First-principles data

Crystal  Symmetry  Case  Functional  Tensile surface stress averaged over directions [N/m]
Ge<sub>2</sub>Sr  P-3m1  (0001)-oriented surface, terminated by half a layer of Sr over Ge  r2SCAN meta-GGA  0.7